First-principles data

crystal & symmetry & functional & average volume per atom [Å^3/atom] \\
\hline
Tl$_{4}$NiPtBr$_{8}$ & I4/mmm, #139 & SevenNet-l3i5 (machine-learned potential) & 36.6 \\
Ti$_{6}$CoCu & I4/mmm, #139 & r2SCAN+rVV10 & 15.1 \\
ordered Mg$_{0.8}$Zn$_{0.2}$In & P$\bar{1}$, #2 & DFT-PBEsol & 22.0 \\
Ga$_{4}$NPAs$_{2}$ & I$\bar{4}$2m, #121 & DFT-HSE06 & 18.8 \\